Computed values

initially bare Si0.5Ge0.5(100), with buckled dimers (p(2×2)), after adsorbing 13.1 Br per nm², 1.23 nm² cell by r2SCAN+rVV10 (remark: a rebuilt layer, which a real surface needn't reach; one random arrangement of the alloy) => mean Bader charge (added Br bonded to 1 Si) -0.67 e, mean Br-Si bond length (added Br bonded to 1 Si) 2.219 Å
pristine monoclinic HfO2(-111) slab after swapping 0.8 O atoms per nm² for 2 F atoms each, surface unit cell of 1.31 nm² by r2SCAN+rVV10 => mean Bader charge (added F bonded to 1 Hf) -0.78 e, mean F-Hf bond length (added F bonded to 1 Hf) 2.032 Å
otherwise bare anatase TiO2(101) slab carrying 1.7 adsorbed HF per nm², surface unit cell of 1.16 nm² by r2SCAN+rVV10 => mean Bader charge (added H bonded to 1 O) 0.63 e, mean H-O bond length (added H bonded to 1 O) 0.963 Å
surface of amorphous Al2O3, initially clean, with HCl adsorbed at an areal density of 0.9 nm⁻², surface unit cell of 1.11 nm² by r2SCAN+rVV10 (remark: a rebuilt layer, which a real surface needn't reach; one patch of a glass that a learned potential made) => mean Bader charge (added Cl bonded to 1 Al) -0.85 e, mean Cl-Al bond length (added Cl bonded to 1 Al) 2.103 Å
MgO(100) slab with 5.7 HF per nm² adsorbed on its originally bare surface, surface unit cell of 1.41 nm² by r2SCAN+rVV10 (remark: a rebuilt layer, which a real surface needn't reach) => mean Bader charge (added F bonded to 3 Mg) -0.92 e, mean F-Mg bond length (added F bonded to 3 Mg) 2.014 Å
AlN(10-10) slab with 4.3 HF per nm² adsorbed on its originally bare surface, surface unit cell of 0.93 nm² by r2SCAN+rVV10 => mean Bader charge (added F bonded to 1 Al) -0.89 e, mean F-Al bond length (added F bonded to 1 Al) 1.670 Å
Br/Si(100), coverage 13.5 Br nm⁻², adsorbed on the clean p(2×2) buckled-dimer reconstruction, surface unit cell of 1.18 nm² by r2SCAN+rVV10 (remark: a rebuilt layer, which a real surface needn't reach) => mean Bader charge (added Br bonded to 1 Si) -0.67 e, mean Br-Si bond length (added Br bonded to 1 Si) 2.225 Å
initially bare Cu(100), after adsorbing 15.8 Br per nm², 1.01 nm² cell by r2SCAN+rVV10 (remark: a rebuilt layer, which a real surface needn't reach) => mean Bader charge (added Br bonded to 3 Cu) -0.48 e, mean Br-Cu bond length (added Br bonded to 3 Cu) 2.441 Å
fluorinated m-ZrO2(001), with 7.5 bridging F per nm², after adsorbing 3.7 HF per nm², surface unit cell of 1.07 nm² by r2SCAN+rVV10 => mean Bader charge (added F bonded to 1 Zr) -0.70 e, mean F-Zr bond length (added F bonded to 1 Zr) 1.931 Å
initially bare Al(111), after adsorbing 7.3 O per nm², 0.83 nm² cell by r2SCAN+rVV10 => mean Bader charge (added O bonded to 3 Al, in an fcc hollow) -1.81 e, mean O-Al bond length (added O bonded to 3 Al, in an fcc hollow) 1.815 Å
S adsorbed on clean RuAl(110), coverage 16.0 nm⁻², surface unit cell of 1.00 nm² by r2SCAN+rVV10 (remark: a rebuilt layer, which a real surface needn't reach; r2SCAN+rVV10's magnetism here may be an artefact) => mean Bader charge (added S bonded to 5 Ru) -0.63 e, mean S-Ru bond length (added S bonded to 5 Ru) 2.367 Å